First-principles data

[r2SCAN] tetragonal Ti₂CN [I4₁/amd, No. 141], substitutional Ag on the Ti site, an ordered alloy (remark: not checked against measurements): defect formation energy of dissolved Ag, chemical potentials fixed by bulk Ag and bulk Ti = 7.34 eV
[PBE0-D3(BJ) on r2SCAN+rVV10 geometries] porous organosilicate glass (SiCOH) with two methyl groups to three Si (modelled as Si27C18O45H54), reaction Si-O + HF → Si-F + H-O of one molecule with one Si-O bond, at one 1.63 Å bond picked for a low product, with the attacked Si bonded to 3 O and 1 C, and the leaving O to 2 Si at an angle of 138° to the bond (remark: barely checked against measurements; the glass is a bond-switching model; probably about 0.2 eV too low, to judge by coupled cluster on molecules; the highest of 2 saddles): barrier height ΔE‡ relative to the infinitely separated molecule and glass = 0.95 eV, activation energy E_a from the lowest-energy pre-reaction state at the bond = 1.28 eV
[ωB97M-V without VV10//ωB97X-D3(BJ)] gaseous ReF6, name: rhenium hexafluoride (remark: not checked against measurements): mean electronic polarisability at zero frequency = 7.18 Å^3
[rev-vdW-DF2 + harmonic transition-state theory] near-surface S diffusion into the Al-terminated RuAl(100) slab, 1.4 S atoms/nm², from its most stable site on the surface to that up to 2.15 Å deep (remark: not checked against measurements; the saddle leads to a state with a displaced host atom): log₁₀(k/s⁻¹) at 200 °C = -40.4, log₁₀(k/s⁻¹) at 300 °C = -31.3, log₁₀(k/s⁻¹) at 400 °C = -25.0
[PBEsol + Boltzmann transport with a constant mean free path] RbTe2O6 [Fd-3m], r2SCAN structure (remark: the same calculation in r2SCAN missed its lab check; the mean Hall coefficient's sign depends on the scattering that is assumed): ordinary R_H at 295 K (low-field limit, negative if electron-like) = 40.9 ×10⁻¹⁰ m³/C
[DD-PBE0 on HSE06 geometries] Si (silicon), H in an interstitial position, charge 0, spin 1/2, about D3d symmetry, nucleus: Si with 4 Si at 2.35 to 2.36 Å, 4.46 Å from the atom with the most spin, mean of 6 alike (remark: this charge is never the stable one; probably depends on the cell's size; the isotropic part lacks core polarization): ²⁹Si isotropic hyperfine coupling constant = -9.37 MHz, ²⁹Si dipolar hyperfine coupling T (A∥ = a_iso + 2T) = -0.24 MHz
[LDA] zinc blende AlN doped with 50% Sc on the cation sites, stress-free, one quasi-random Al24Sc24N48 cell (remark: not checked against measurements): energy referenced to the wurtzite polymorph = 70.0 meV per formula unit
[ωB97M-V/C-PCM//B3LYP-D4] the aqueous cleavage of the Si-Si bond of Si(OH)3-SiH3 (a cluster model of silicon) by HF with HCl, 3 further explicit waters, etchant at 1 mol/L, its parts already together, associative path (remark: this method missed its lab check; the change with temperature is unreliable): log10 of the reaction rate per bond in 1/s from the Eyring equation at 80 °C with the preassociated etchant complex at 1 M = -4.5
[B2GP-PLYP-D3(BJ)//ωB97X-D3(BJ)] the gas-phase dissociative electron attachment e⁻ + AlH3(NMe3) → AlH2(NMe3)⁻ + H (remark: not checked against measurements): thermochemical threshold E_th(0 K) = 3.59 eV
[r2SCAN] MgO [Fm-3m]: diagonal element of the isotropic on-site force-constant matrix of O = 12.7 eV/Å²
[ωB97M-V//ωB97X-D3(BJ)] gas-phase dissociation Nb(O)Me3⁻ → Nb(O)Me2⁻ + CH3 (remark: not checked against measurements; a ground state's spin is unsure): dissociation energy D_0 = 2.78 eV
[LC-ωPBE-D3(BJ)/SMD//B3LYP-D4] aqueous-phase Sn–N bond scission by F⁻ in the model cluster Sn(OH)₃-NHSn(OH)₃ for the oxidised surface of tin nitride, 3 further explicit waters, etchant at 1 mol/L, a path on which the metal first binds the new group (remark: this method missed its lab check; the change with temperature is unreliable; the metal has fewer neighbors than in many solids, so may react far more easily than its film; the metal may hold too few waters; ωB97M-V's barriers on metals are below measured ones; forms with a further bridge, which can be much lower, were left out): common logarithm of the transition-state theory (TST) rate per bond per second in 1 molar etchant at 80 °C = 1.8